Calculated properties

rev-vdW-DF2 gives the elementary step AlBr3* → AlBr2* + Br* on D0₂₃-type ZrAl3(110) with Al termination a length of the breaking Al-Br bond in the transition state of 2.92 Å, an abs(ν_imag) at the TS, rigid slab of 44 cm⁻¹, a net charge on the adsorbate at the saddle point (Bader partitioning) of -1.35 e and a ΔZPE‡ (forward) of -0.01 eV.